Simulation summary

[r²SCAN+rVV10//rev-vdW-DF2] the reaction SiH2N(C(CH3)(NCH(CH3)2))(CH(CH3)2)* → iPr-amd* + SiH2* on Co/Si-terminated CoSi2(110), iPr-amd: N,N'-diisopropylacetamidinate (remark: the same calculation in rev-vdW-DF2 missed its lab check; the barrier may be too low, as DFT didn't follow the whole path): activation barrier from the adsorbed reactant = 0.59 eV